DFT results

Formula	Space group	Case	Method	Result	measured
cubic Tl3NbS4	I-43m	-	r2SCAN meta-GGA	volume 29 A^3/atom	-
tetragonal AgCuCdSiSe4	I-4	temperature: 300, mass of: Se, mass: 127.6	Boltzmann equation in r2SCAN, with Se's mass set to 127.6	relative coherence contribution to the lattice thermal conductivity at room temperature (BTE, r2SCAN, one element's mass changed) 9.71 %; four-phonon contribution to the total scattering rate of heat-carrying phonons at room temperature with one element's mass modified (BTE, r2SCAN) 24.9 %; mean free path above which phonons carry half of the heat at room temperature (Boltzmann transport equation, r²SCAN, altered mass for one element) 43.3 nm; r2SCAN phonon thermal conductivity in the a direction at room temperature from Boltzmann transport theory with one element's mass artificially altered 1.27 W m⁻¹ K⁻¹; b-direction κph at room temperature from the Peierls–Boltzmann equation at the r²SCAN level, with one element assigned a different atomic mass 1.27 W m⁻¹ K⁻¹; c-axis lattice thermal conductivity at room temperature from the Boltzmann transport equation in r2SCAN with the atomic mass of one element altered 0.99 W m⁻¹ K⁻¹	-
Y2AuSn	Amm2	-	DFT (PBEsol)	elastic shear modulus 40 GPa; Young's modulus 102 GPa	-
orthorhombic Na3Ag4Sb4	Immm	(112)-oriented surface	r2SCAN+rVV10	surface energy σ 0.7 J m⁻²	-
α-LiFePO4	-	-	r2SCAN+U	ΔHf -2.4 eV/atom	formation enthalpy = -1616 kJ/mol (triphylite, 298 K)
orthorhombic MgSnAsP	I212121	-	r2SCAN meta-GGA	ion-clamped dielectric constant (r²SCAN) 8.83	-
orthorhombic Y2SeS2	Immm	-	perturbation theory (r2SCAN)	AMSET input high-frequency relative permittivity 5.7	-
cubic TlI	Fm-3m	-	r2SCAN+rVV10	ΔHf -0.7 eV/atom	TlI (Cmcm): formation enthalpy = -124 kJ/mol, or -0.643 eV/atom
monoclinic InSbS3	P21/m	-	r2SCAN+rVV10	volume 24 A^3/atom	-
hexagonal SmMn6Ge6	P6/mmm	-	r2SCAN, with independent particles	Im(ñ) of the film at 193 nm 2.54; film RI at 193 nm 1.67; thickness for OD 3 at 193 nm 42 nm	-
Sr2ZnS3	Pnma	-	r2SCAN meta-GGA	ΔHf -1.9 eV/atom	-
orthorhombic Bi24O33(PO4)2	P222	-	r2SCAN meta-GGA	ρ 8.87 g cm⁻³; signed distance to the hull of all other phases (positive above) 4 meV per atom; E_coh 4.10 eV/atom	-
cubic YBi3O6	Ia-3	-	r2SCAN meta-GGA	ΔHf -1.8 eV/atom	-
Cd4Al6O12Te	I-43m	-	Boltzmann equation in r2SCAN	mean relative phonon linewidth at room temperature (BTE, r2SCAN) 1.29 %	-
monoclinic Er2Si4CN6	P21/c	-	r2SCAN meta-GGA	volume 12 A^3/atom	-
chalcopyrite LiInTe2	I-42d	-	Boltzmann equation in r2SCAN	off-diagonal share of the lattice thermal conductivity at room temperature from r2SCAN Boltzmann transport 1.00 %; lattice thermal conductivity anisotropy κ_max/κ_min at room temperature (r2SCAN) 1.37; lattice thermal conductivity along the least conductive direction at room temperature (r2SCAN) 4.63 W m⁻¹ K⁻¹; mean relative phonon linewidth at room temperature (r2SCAN) 1.3 %; average lattice thermal conductivity at room temperature from the Boltzmann transport equation with r2SCAN 5.21 W m⁻¹ K⁻¹	-
tetragonal ordered In0.5Ga0.5N	I-42d	-	r2SCAN meta-GGA	volume 13 A^3/atom	-
monoclinic Cu2MoO5	C2/m	-	r2SCAN+U	phonon mean free path at 50% cumulative lattice thermal conductivity at room temperature (BTE, r2SCAN+U) 10.1 nm; four-phonon scattering fraction for heat-carrying modes at room temperature from the Boltzmann transport equation with r2SCAN+U 26.0 %; enhancement of lattice thermal conductivity by isotopic purification at room temperature (r2SCAN+U) 0.3 %	-
orthorhombic Ca2GeSe2S2	Ama2	-	full matrix elements in PBEsol, on HSE06's bands	μe from full e–ph matrix elements 48 cm²/Vs; hole mobility μh (full matrix elements) 14 cm²/Vs	-
TiNb2C3	P-3m1	-	r2SCAN+rVV10	ρ 6.88 g cm⁻³; signed distance to the hull of all other phases (positive above) 10 meV per atom; E_coh 7.73 eV/atom; electronic density of states at the Fermi level N(EF) 0.31 per eV per atom	-
rhombohedral ordered ZnSe0.8S0.2	R3m	-	r2SCAN+rVV10	elastic shear modulus 31 GPa; Young's modulus 80 GPa	-
rhombohedral BiInTe2	R-3m	(21-34)-oriented surface	r2SCAN meta-GGA	surface energy σ 0.3 J m⁻²	-
monoclinic BaZnIn	C2/m	-	r2SCAN meta-GGA	volume 30 A^3/atom	-
triclinic Li5Ti8O16	P1	-	r2SCAN meta-GGA	photon-energy span of the hyperbolic band 0.85 eV; chroma √(a*² + b*²) 36; L* value 67; colour coordinate a* -21; CIELAB b* 29; lowest principal plasma energy 0.51 eV	-
orthorhombic TaI2Br2	Immm	(031)-oriented surface	r2SCAN+rVV10	surface energy σ 0.1 J m⁻²	-
triclinic HgC4F6	P-1	-	BSE on r2SCAN	X-ray linear dichroism (XLD) at the fluorine K edge 6.18 Mb; Bethe-Salpeter exciton binding energy Eb of the first F 1s absorption peak 3.1 eV	-
orthorhombic Sr3Ni4Cu2P6	Immm	-	r2SCAN meta-GGA	ρ 5.41 g cm⁻³; signed distance to the hull of all other phases (positive above) 45 meV per atom; E_coh 4.25 eV/atom; electronic density of states at the Fermi level N(EF) 0.50 per eV per atom	-
tetragonal ordered CuGa0.5Al0.5Te2	I-4	temperature: 300	r2SCAN+rVV10	max. principal κL (300 K, BTE, r2SCAN) 12.35 W m⁻¹ K⁻¹; r2SCAN-BTE orientationally averaged lattice thermal conductivity at room temperature in the isotopically pure limit 12.51 W m⁻¹ K⁻¹; four-phonon scattering fraction for heat-carrying modes at room temperature from the Boltzmann transport equation with r2SCAN 16.3 %; mean free path above which phonons carry half of the heat at room temperature (Boltzmann transport, r²SCAN) 287.3 nm; lattice thermal conductivity along the a axis at room temperature from the Boltzmann transport equation with r2SCAN 12.35 W m⁻¹ K⁻¹; phonon thermal conductivity along b at room temperature from r²SCAN Boltzmann transport calculations 12.35 W m⁻¹ K⁻¹	-
tetragonal Y5AlTe4	I4/m	-	r2SCAN meta-GGA	ρ 5.58 g cm⁻³; signed distance to the hull of all other phases (positive above) 12 meV per atom; E_coh 4.68 eV/atom; electronic density of states at the Fermi level N(EF) 0.37 per eV per atom	-
monoclinic LaP7	P21/c	-	G0W0 with spin-orbit coupling	calculated energy band gap 1.4 eV	-
cubic perovskite SrFeO3	Pm-3m	(100)-oriented surface	r2SCAN meta-GGA	surface energy σ 1.2 J m⁻²	-
Sc2Pd	Fd-3m	-	r2SCAN meta-GGA	net magnetic moment μ 0.0 μ_B/atom	-